First-principles data

According to r²SCAN, CoNi2Ga3 (P4/mmm) (pressure: 4 GPa) (remark: without LO-TO splitting) has a highest zone-center phonon of 249 cm-1.